Computed values

## Hf(MeCp)2Me(OMe) adsorbed on hydroxylated α-Al2O3(0001), with 15.3 bridging OH per nm², coverage 0.73 per nm², intact
HSE06-D3//r2SCAN+rVV10 results
remark: not checked against measurements
adsorption energy (negative if bound): -1.18 eV

## bare W(110), reaction Mo(PhEt)2 → C16H19Mo* + H* (by C-H scission; Mo(PhEt)2 = bis(ethylbenzene)molybdenum) at a full inhibitor layer of bis(dimethylamino)dimethylsilane (bound by SiMe2(NMe2)2 → SiC4H12N* + C2H6N*; 1.3 per nm²), 1.48 nm² cell
r2SCAN+rVV10 results
remark: not checked against measurements; a structure isn't fully relaxed; the inhibitors move aside, over an unknown barrier
transition-state energy (relative to the separated reactants): 0.55 eV
shift of the transition-state energy by the inhibitor (inhibited less uninhibited surface, each at its best site): 4.46 eV
reaction energy (from the separated reactants to the adsorbed products): -0.92 eV